At the LDA on r2SCAN+rVV10 geometries level, a Pca2_1 ZrO2 (111) slab in vacuum (6 cation layers) (Ps ∥ c, OH⁻-covered positive face and H⁺-covered negative face (1 each), 2 Al on Zr and 1 V_O per 46 Å² cell, dopants in the surface cation layer under the OH⁻) (remark: not checked against measurements; includes a lasting rearrangement of the host) shows a solution energy E_sol with respect to α-alumina and monoclinic ZrO2 of 0.526 eV per Al.